First-principles data

With r2SCAN+rVV10, we obtain for a 2D slab of GeIn2Te4 in R3m, no. 160 (2 layers) a density of states within about 0.2 eV of the Fermi energy of 0.221 states/eV per atom.